Calculated properties

According to r²SCAN, Nb2SiC (P63/mmc) has a rigidity modulus of 118 GPa and a Young's modulus of elasticity of 299 GPa.

At the r²SCAN level, tetragonal BiCoO3 (P4mm) shows a rigidity modulus of 41 GPa and a Young's modulus of elasticity of 106 GPa.

According to r²SCAN, KSrNi2Ti8N12 (C2/m) has a rigidity modulus of 83 GPa and a Young's modulus of elasticity of 218 GPa.

According to r²SCAN, Mo2FeB2 (molybdenum iron boride) (P4/mbm) has a rigidity modulus of 188 GPa and a Young's modulus of elasticity of 463 GPa.